DFT results

According to PET-MAD-S 1.6 (machine-learned potential), the (100) facet of ordered Cd0.5Hg0.5S in Pna2_1, #33 (14.3-Å-thick slab) has a surface energy of 0.3 J/m². At the r2SCAN+SOC level, the (110) facet of La3Pt4Ge2 in C2/m, #12 (8.0-Å-thick slab) shows a work function of 3.3 eV.